{"compound": "Mn2 O7 Pb2", "space_group": "Fd-3m", "method": "r2SCAN", "density [g/cm³]": 8.33, "energy above competing phases [meV/atom]": 85, "cohesive energy [eV/atom]": 4.45, "states at Fermi level [per eV per atom]": 0.25}
{"compound": "rock salt TiN", "method": "PBEsol", "density [g/cm³]": 5.53, "energy above competing phases [meV/atom]": -76, "states at Fermi level [per eV per atom]": 0.40, "measured": "density 5.44 g/cm³ (cubic, theoretical density)"}
{"compound": "Co2 Cr1 Si2 Ti1", "space_group": "Pmn2_1", "method": "PBEsol", "density [g/cm³]": 6.33, "energy above competing phases [meV/atom]": 52, "states at Fermi level [per eV per atom]": 0.57}
{"compound": "LuScSb2", "space_group": "P4/mmm", "method": "r2SCAN+rVV10", "density [g/cm³]": 7.24, "energy above competing phases [meV/atom]": 14, "cohesive energy [eV/atom]": 4.74, "states at Fermi level [per eV per atom]": 0.14}
{"compound": "NaTi9Ta4NS25", "space_group": "P3", "method": "r2SCAN", "density [g/cm³]": 3.72, "energy above competing phases [meV/atom]": 29, "cohesive energy [eV/atom]": 5.25, "states at Fermi level [per eV per atom]": 0.32}
{"compound": "Mo3 Nb2 Ni7 P11 S2", "space_group": "P3m1", "method": "r2SCAN", "density [g/cm³]": 6.09, "energy above competing phases [meV/atom]": 31, "cohesive energy [eV/atom]": 4.89, "states at Fermi level [per eV per atom]": 0.29}
{"compound": "Cs3BiV2O8", "space_group": "P-3m1", "method": "r2SCAN", "density [g/cm³]": 5.06, "energy above competing phases [meV/atom]": -5, "cohesive energy [eV/atom]": 4.90}
{"compound": "LiGe2N3", "space_group": "Cmc21", "method": "r2SCAN", "density [g/cm³]": 4.86, "energy above competing phases [meV/atom]": -120, "cohesive energy [eV/atom]": 4.40}
{"compound": "Ac1 Ge3", "space_group": "P6_3/mmc", "method": "r2SCAN", "density [g/cm³]": 7.82, "cohesive energy [eV/atom]": 4.24, "states at Fermi level [per eV per atom]": 0.413}
{"compound": "L12 NbRh3", "method": "r2SCAN", "density [g/cm³]": 11.54, "energy above competing phases [meV/atom]": 7, "cohesive energy [eV/atom]": 6.26, "states at Fermi level [per eV per atom]": 0.50}
{"compound": "Cu2 Ni1 Sr3", "space_group": "Cmcm", "method": "r2SCAN", "density [g/cm³]": 4.08, "energy above competing phases [meV/atom]": 12, "cohesive energy [eV/atom]": 3.02, "states at Fermi level [per eV per atom]": 0.67}
{"compound": "Mn6Ga2Al5Sn", "space_group": "P4/nmm", "method": "r2SCAN", "density [g/cm³]": 5.59, "energy above competing phases [meV/atom]": 35, "cohesive energy [eV/atom]": 3.54, "states at Fermi level [per eV per atom]": 0.39}